Simulation summary

formula  symmetry  system  theory  remark  result
MgIr2Si (110)  Fm-3m  8.4 Å film  r2SCAN meta-GGA  -  average nearest-neighbour interatomic distance 2.527 angstrom; height difference between the highest and lowest nuclei in the film 7.434 angstrom; minimum distance between any two atoms 2.469 angstrom
InGaNAs (11-20)  P3m1  3.5 Å film  DFT-LDA  -  average nearest-neighbour interatomic distance 2.052 angstrom; height difference between the highest and lowest nuclei in the film 2.985 angstrom; minimum distance between any two atoms 1.837 angstrom
ordered GaTe0.5S0.5  R3m  2D sheet, 2 layers  r²SCAN+D3(BJ)  -  average nearest-neighbour interatomic distance 2.462 angstrom; distance between the outermost atomic planes 12.80 angstrom; mean layer spacing 8.083 angstrom
W2MoSi6 (001)  C222  6.6 Å film  DFT (PBEsol)  -  average nearest-neighbour interatomic distance 2.522 angstrom; height difference between the highest and lowest nuclei in the film 4.516 angstrom; minimum distance between any two atoms 2.440 angstrom
ordered Sn0.5Ge0.25Si0.25 (010)  Cm  8.3 Å film  DFT (PBEsol)  -  average nearest-neighbour interatomic distance 2.610 angstrom; height difference between the highest and lowest nuclei in the film 5.663 angstrom; minimum distance between any two atoms 2.455 angstrom
ordered AgI0.5Br0.5 (100)  P4/nmm  8.6 Å film  DFT (PBE)  -  average nearest-neighbour interatomic distance 2.697 angstrom; height difference between the highest and lowest nuclei in the film 8.396 angstrom; minimum distance between any two atoms 2.623 angstrom
HfZr2N3 (010)  Immm  9.1 Å film  DFT (PBEsol)  -  average nearest-neighbour interatomic distance 2.189 angstrom; height difference between the highest and lowest nuclei in the film 6.903 angstrom; minimum distance between any two atoms 2.108 angstrom
TiSi  -  (010)-oriented film, about 10 Å thick, with Hf for the outermost Ti  DFT-LDA  -  average nearest-neighbour interatomic distance 2.606 angstrom; distance between the outermost atomic planes 8.705 angstrom; first-neighbor distance from a substitutional site to the film's host atoms 2.613 angstrom
YCu2Ge2 (100)  I4/mmm  4.0 Å film  DFT (PBEsol)  -  average nearest-neighbour interatomic distance 2.508 angstrom; height difference between the highest and lowest nuclei in the film 2.526 angstrom; minimum distance between any two atoms 2.401 angstrom
TaNbMo3  R3m  (11-20) surface, 9.1 Å film  DFT (PBE)  -  average nearest-neighbour interatomic distance 2.680 angstrom; height difference between the highest and lowest nuclei in the film 6.764 angstrom; minimum distance between any two atoms 2.635 angstrom
PtNiSi2  Pmc21  (010) surface, 17.6 Å film  DFT (PBE)  -  average nearest-neighbour interatomic distance 2.337 angstrom; height difference between the highest and lowest nuclei in the film 16.26 angstrom; minimum distance between any two atoms 2.286 angstrom
ordered GeS0.2Te0.8 (010)  Cm  6.1 Å film  DFT (PBEsol)  -  average nearest-neighbour interatomic distance 2.595 angstrom; height difference between the highest and lowest nuclei in the film 4.129 angstrom; minimum distance between any two atoms 2.230 angstrom
ZrN  P63/mmc  (10-10) surface, 8.3 Å film  DFT (PBE)  -  average nearest-neighbour interatomic distance 2.243 angstrom; height difference between the highest and lowest nuclei in the film 6.919 angstrom; minimum distance between any two atoms 2.207 angstrom
PdNi (10-10)  R-3m  5.4 Å film  DFT (PBEsol)  -  average nearest-neighbour interatomic distance 2.478 angstrom; height difference between the highest and lowest nuclei in the film 4.601 angstrom; minimum distance between any two atoms 2.390 angstrom
wurtzite ZnO  P63mc  (10-10) surface, 11.2 Å film  DFT (PBEsol)  -  average nearest-neighbour interatomic distance 1.918 angstrom; height difference between the highest and lowest nuclei in the film 9.379 angstrom; minimum distance between any two atoms 1.845 angstrom
FeB-type MnB (001)  -  4.1 Å film  DFT (PBEsol)  doubtful  average nearest-neighbour interatomic distance 1.871 angstrom; height difference between the highest and lowest nuclei in the film 2.939 angstrom; minimum distance between any two atoms 1.660 angstrom
ordered Sn0.5Ge0.5Se0.75Te0.25  Pm  2D sheet, 2 layers  rev-vdW-DF2  -  average nearest-neighbour interatomic distance 2.710 angstrom; distance between the outermost atomic planes 20.64 angstrom; mean layer spacing 11.84 angstrom
ordered SrHf0.5Zr0.5N2 (010)  C2/m  5.0 Å film  DFT (PBEsol)  -  average nearest-neighbour interatomic distance 2.246 angstrom; height difference between the highest and lowest nuclei in the film 3.814 angstrom; minimum distance between any two atoms 2.074 angstrom
RuCu2 (001)  I4/mmm  17.5 Å film  DFT (PBE)  -  average nearest-neighbour interatomic distance 2.563 angstrom; height difference between the highest and lowest nuclei in the film 15.45 angstrom; minimum distance between any two atoms 2.563 angstrom
Ru2CuAl (100)  Pmn2_1  4.3 Å film  DFT (PBEsol)  -  average nearest-neighbour interatomic distance 2.488 angstrom; height difference between the highest and lowest nuclei in the film 2.457 angstrom; minimum distance between any two atoms 2.408 angstrom
Hf2Ta3 (100)  C2/m  6.9 Å film  DFT-LDA  -  average nearest-neighbour interatomic distance 2.717 angstrom; height difference between the highest and lowest nuclei in the film 5.111 angstrom; minimum distance between any two atoms 2.665 angstrom
TiGe2O6 (001)  C2  17.3 Å film  DFT (PBEsol)  -  average nearest-neighbour interatomic distance 1.768 angstrom; height difference between the highest and lowest nuclei in the film 14.76 angstrom; minimum distance between any two atoms 1.756 angstrom
Ga2AlP3 (010)  Imm2  5.8 Å film  DFT (PBE)  -  average nearest-neighbour interatomic distance 2.359 angstrom; height difference between the highest and lowest nuclei in the film 4.277 angstrom; minimum distance between any two atoms 2.343 angstrom
chalcopyrite AgInSe2  I-42d  (110) surface, 12.9 Å film  r2SCAN meta-GGA  -  average nearest-neighbour interatomic distance 2.583 angstrom; height difference between the highest and lowest nuclei in the film 11.87 angstrom; minimum distance between any two atoms 2.494 angstrom
Cd3SSe2 (10-10)  P-3m1  10.2 Å film  DFT (PBEsol)  -  average nearest-neighbour interatomic distance 2.563 angstrom; height difference between the highest and lowest nuclei in the film 9.411 angstrom; minimum distance between any two atoms 2.470 angstrom
FeB4  Pnnm  (001) surface, 4.5 Å film  DFT (PBE)  doubtful  average nearest-neighbour interatomic distance 1.723 angstrom; height difference between the highest and lowest nuclei in the film 2.816 angstrom; minimum distance between any two atoms 1.654 angstrom
AuGa2 (111)  Fm-3m  3.6 Å film  DFT (PBE)  -  average nearest-neighbour interatomic distance 2.609 angstrom; height difference between the highest and lowest nuclei in the film 1.238 angstrom; minimum distance between any two atoms 2.609 angstrom
NbB2  -  (11-20)-oriented film, about 9 Å thick, with Hf for the outermost Nb  DFT (PBEsol)  -  average nearest-neighbour interatomic distance 1.977 angstrom; distance between the outermost atomic planes 7.880 angstrom; first-neighbor distance from a substitutional site to the film's host atoms 2.455 angstrom
β-NaFeO2-type ZnGeN2 (100)  -  5.4 Å film  DFT-LDA  -  average nearest-neighbour interatomic distance 1.795 angstrom; height difference between the highest and lowest nuclei in the film 3.800 angstrom; minimum distance between any two atoms 1.764 angstrom
ordered GeSe0.5Te0.5 (010)  Cm  10.1 Å film  r2SCAN meta-GGA  -  average nearest-neighbour interatomic distance 2.571 angstrom; height difference between the highest and lowest nuclei in the film 8.242 angstrom; minimum distance between any two atoms 2.375 angstrom
Li2RhGa (110)  F-43m  8.4 Å film  DFT (PBEsol)  -  average nearest-neighbour interatomic distance 2.506 angstrom; height difference between the highest and lowest nuclei in the film 7.431 angstrom; minimum distance between any two atoms 2.437 angstrom
InS  P6_3/mmc  2D sheet, 1 layer  PBE+D3(BJ)  -  average nearest-neighbour interatomic distance 2.533 angstrom; distance between the outermost atomic planes 5.190 angstrom; cell length a 3.867 angstrom